DFT results

| Crystal | Symmetry | Method | Remark | Result |
|---|---|---|---|---|
| tetragonal ZnPt4Y2Ge3 | P-4m2 | r2SCAN | elastically unstable | stiffness coefficient c11 187 GPa; stiffness coefficient c12 96.1 GPa; stiffness coefficient c13 140 GPa; stiffness coefficient c33 200 GPa; stiffness coefficient c44 43.4 GPa; stiffness coefficient c66 -3.0 GPa |
| tetragonal MgLa2CaN | P4/mmm | r²SCAN+rVV10 | - | stiffness coefficient c11 106 GPa; stiffness coefficient c12 38.7 GPa; stiffness coefficient c13 34.8 GPa; stiffness coefficient c33 72.3 GPa; stiffness coefficient c44 38.1 GPa; stiffness coefficient c66 37.8 GPa |
| orthorhombic CuPtYCa | Amm2 | r2SCAN | - | stiffness coefficient c44 30.3 GPa; stiffness coefficient c55 34.2 GPa; stiffness coefficient c66 31.5 GPa |
| monoclinic InNF | C2/m | r²SCAN+rVV10 | elastically unstable | stiffness coefficient c11 17.6 GPa; stiffness coefficient c12 12.3 GPa; stiffness coefficient c13 0.4 GPa; stiffness coefficient c22 23.8 GPa; stiffness coefficient c23 4.4 GPa; stiffness coefficient c33 12.8 GPa |
| Mg2CrWO6 | P1 | r²SCAN+U | - | stiffness coefficient c44 116 GPa; stiffness coefficient c55 101 GPa; stiffness coefficient c66 99.4 GPa; stiffness coefficient c14 -10.3 GPa; stiffness coefficient c15 8.1 GPa; stiffness coefficient c16 1.7 GPa |
| Ni2Pt | Cmcm | r2SCAN | - | stiffness coefficient c44 110 GPa; stiffness coefficient c55 121 GPa; stiffness coefficient c66 124 GPa |
| triclinic calcium pyroarsenate | P-1 | r2SCAN | - | stiffness coefficient c44 31.6 GPa; stiffness coefficient c55 59.3 GPa; stiffness coefficient c66 40.5 GPa; stiffness coefficient c14 -0.7 GPa; stiffness coefficient c15 -18.1 GPa; stiffness coefficient c16 -22.1 GPa |
| monoclinic C12H8CoN2O6 | C2/c | r²SCAN+rVV10 | - | stiffness coefficient c11 30.6 GPa; stiffness coefficient c12 20.6 GPa; stiffness coefficient c13 18.5 GPa; stiffness coefficient c22 90.5 GPa; stiffness coefficient c23 17.1 GPa; stiffness coefficient c33 27.6 GPa |
| rhombohedral RuTiF6 | R-3 | r²SCAN+U | - | stiffness coefficient c11 57.6 GPa; stiffness coefficient c12 -18.0 GPa; stiffness coefficient c13 22.6 GPa; stiffness coefficient c33 74.5 GPa; stiffness coefficient c44 54.1 GPa; stiffness coefficient c14 -29.4 GPa |
| tetragonal Ga4CuIr3Y2 | P-4m2 | r2SCAN | - | stiffness coefficient c11 148 GPa; stiffness coefficient c12 129 GPa; stiffness coefficient c13 135 GPa; stiffness coefficient c33 188 GPa; stiffness coefficient c44 44.7 GPa; stiffness coefficient c66 41.9 GPa |
| orthorhombic Zn5PtZr6 | Immm | r2SCAN | - | stiffness coefficient c11 182 GPa; stiffness coefficient c12 102 GPa; stiffness coefficient c13 77.3 GPa; stiffness coefficient c22 140 GPa; stiffness coefficient c23 116 GPa; stiffness coefficient c33 180 GPa |
| hexagonal Ga2RhZr6 | P-62m | r2SCAN | - | stiffness coefficient c11 188 GPa; stiffness coefficient c12 79.8 GPa; stiffness coefficient c13 80.3 GPa; stiffness coefficient c33 175 GPa; stiffness coefficient c44 57.6 GPa |
| RbPrHP3O10 | P-1 | r2SCAN | - | stiffness coefficient c11 110 GPa; stiffness coefficient c12 22.6 GPa; stiffness coefficient c13 25.4 GPa; stiffness coefficient c22 52.0 GPa; stiffness coefficient c23 23.2 GPa; stiffness coefficient c33 75.9 GPa |
| tetragonal InPd2Th2 | P4/mbm | r2SCAN | - | stiffness coefficient c11 144 GPa; stiffness coefficient c12 79.0 GPa; stiffness coefficient c13 94.0 GPa; stiffness coefficient c33 146 GPa; stiffness coefficient c44 38.8 GPa; stiffness coefficient c66 40.6 GPa |
| PbFCl-type samarium oxychloride | - | r2SCAN | - | stiffness coefficient c11 164 GPa; stiffness coefficient c12 55.0 GPa; stiffness coefficient c13 63.4 GPa; stiffness coefficient c33 98.9 GPa; stiffness coefficient c44 34.9 GPa; stiffness coefficient c66 65.8 GPa |
| monoclinic CaSr2Ba6 | P21/m | r2SCAN | - | stiffness coefficient c46 0.1 GPa |
| tetragonal Co2Ti2La | I4/mmm | r2SCAN | - | stiffness coefficient c11 157 GPa; stiffness coefficient c12 108 GPa; stiffness coefficient c13 87.7 GPa; stiffness coefficient c33 128 GPa; stiffness coefficient c44 12.8 GPa; stiffness coefficient c66 41.7 GPa |
| AgGa2 | P4/mmm | r2SCAN | - | stiffness coefficient c11 93.0 GPa; stiffness coefficient c12 56.1 GPa; stiffness coefficient c13 56.8 GPa; stiffness coefficient c33 149 GPa; stiffness coefficient c44 24.4 GPa; stiffness coefficient c66 31.8 GPa |
| monoclinic Al3Rh2La2 | C2/m | r2SCAN | - | stiffness coefficient c44 69.7 GPa; stiffness coefficient c55 43.3 GPa; stiffness coefficient c66 18.5 GPa; stiffness coefficient c15 0.9 GPa; stiffness coefficient c25 -2.1 GPa; stiffness coefficient c35 17.4 GPa |
| monoclinic Al3Mg7 | C2/m | r2SCAN | - | stiffness coefficient c46 0.0 GPa |
| monoclinic IrCa6Sr | C2/c | r2SCAN | - | stiffness coefficient c11 34.2 GPa; stiffness coefficient c12 7.6 GPa; stiffness coefficient c13 8.7 GPa; stiffness coefficient c22 31.5 GPa; stiffness coefficient c23 10.2 GPa; stiffness coefficient c33 29.5 GPa |
| V2CP MAX phase | - | r2SCAN | - | stiffness coefficient c11 408 GPa; stiffness coefficient c12 122 GPa; stiffness coefficient c13 165 GPa; stiffness coefficient c33 429 GPa; stiffness coefficient c44 218 GPa |
| Mn3VS6 | R3 | r2SCAN | - | stiffness coefficient c11 139 GPa; stiffness coefficient c12 71.1 GPa; stiffness coefficient c13 63.4 GPa; stiffness coefficient c33 136 GPa; stiffness coefficient c44 41.4 GPa; stiffness coefficient c14 -2.0 GPa |
| 1T-niobium disulphide | - | r²SCAN+rVV10 | - | stiffness coefficient c11 164 GPa; stiffness coefficient c12 37.3 GPa; stiffness coefficient c13 12.2 GPa; stiffness coefficient c33 50.5 GPa; stiffness coefficient c44 16.1 GPa; stiffness coefficient c14 -6.9 GPa |
| monoclinic Ba6Sb2PN | P21/c | r²SCAN+rVV10 | - | stiffness coefficient c44 18.5 GPa; stiffness coefficient c55 16.3 GPa; stiffness coefficient c66 16.9 GPa; stiffness coefficient c15 1.3 GPa; stiffness coefficient c25 1.8 GPa; stiffness coefficient c35 -3.6 GPa |
| LuAlB4 | Pbam | r2SCAN | - | stiffness coefficient c44 104 GPa; stiffness coefficient c55 104 GPa; stiffness coefficient c66 233 GPa |
| monoclinic Y6CP2Te3 | C2/m | r2SCAN | - | stiffness coefficient c11 151 GPa; stiffness coefficient c12 39.1 GPa; stiffness coefficient c13 50.3 GPa; stiffness coefficient c22 151 GPa; stiffness coefficient c23 49.2 GPa; stiffness coefficient c33 140 GPa |
| monoclinic Y4Te3S4 | C2/m | r²SCAN+rVV10 | - | stiffness coefficient c44 27.2 GPa; stiffness coefficient c55 33.3 GPa; stiffness coefficient c66 25.8 GPa; stiffness coefficient c15 -3.8 GPa; stiffness coefficient c25 0.4 GPa; stiffness coefficient c35 -3.0 GPa |
| monoclinic In3Zr4Sc2 | C2/m | r2SCAN | - | stiffness coefficient c44 66.7 GPa; stiffness coefficient c55 43.7 GPa; stiffness coefficient c66 54.1 GPa; stiffness coefficient c15 4.6 GPa; stiffness coefficient c25 20.3 GPa; stiffness coefficient c35 -23.5 GPa |
| triclinic CrLa6Ge2S14 | P1 | r2SCAN | - | stiffness coefficient c44 33.4 GPa; stiffness coefficient c55 37.3 GPa; stiffness coefficient c66 36.7 GPa; stiffness coefficient c14 0.0 GPa; stiffness coefficient c15 -0.6 GPa; stiffness coefficient c16 -0.8 GPa |
| monoclinic TiGa10Sr3O20 | C2/m | r2SCAN | - | stiffness coefficient c11 145 GPa; stiffness coefficient c12 66.2 GPa; stiffness coefficient c13 73.8 GPa; stiffness coefficient c22 203 GPa; stiffness coefficient c23 92.3 GPa; stiffness coefficient c33 207 GPa |
| orthorhombic Er2PbS4 | Pnma | r2SCAN | - | stiffness coefficient c44 40.2 GPa; stiffness coefficient c55 21.9 GPa; stiffness coefficient c66 20.3 GPa |